formula  system  functional  remark  Et − Ev (+1/0), 4H-SiC [eV]
complex of added hydrogen and a trivalent silicon center (back-bonded to three C) near the interface in SiO2-covered 4H-SiC(11-20)  d = 0.8 Å into 4H-SiC from interface 1  HSE06  one site in one model; one charge is only metastable; a lower structure may be missing; this method missed its lab check  -0.06